Task: estimate the LAK + Landauer transport result for O solutes at the symmetric Σ3 (111)[11̄0] tilt boundary in bcc Mo (interstitial, 2.91 solute atoms per nm²) (remark: the same calculation in r2SCAN missed its lab check on pure metals' clean boundaries).
Answer: solute contribution to the specific grain boundary resistance 0.006 fΩ m², resistance-area product 0.810 fΩ m², ⟨R⟩, average electron reflection probability 48.5 % and area-normalized Landauer conductance 0.5989 ×10¹⁵ S/m²

Q: What does PBEsol + Landauer transport give for Sn at the (101̄1)[12̄10] symmetric tilt grain boundary in hcp Ru (substituting for Ru, 2.53 solute atoms per nm²) (remark: the same calculation in r2SCAN missed its lab check on pure metals' clean boundaries; may not be converged)?
A: The solute contribution to the specific grain boundary resistance is 0.324 fΩ m², the resistance-area product is 0.608 fΩ m², the ⟨R⟩, average electron reflection probability is 49.5 % and the area-normalized Landauer conductance is 0.8148 ×10¹⁵ S/m².

Q: What does r2SCAN + Landauer transport give for Al at the Σ5 CSL twist boundary on the (001) plane of fcc Cu (substituting for Cu, 1.56 solute atoms per nm²) (remark: this method missed its lab check on pure metals' clean boundaries; may not be converged)?
A: The solute contribution to the specific grain boundary resistance is 0.010 fΩ m², the resistance-area product is 0.168 fΩ m², the ⟨R⟩, average electron reflection probability is 15.7 % and the area-normalized Landauer conductance is 0.9330 ×10¹⁵ S/m².